DFT results

rhombohedral potassium titanium oxide (KTiO2) (#166), (10-14) surface by r²SCAN → surface energy γ 0.5 J/m^2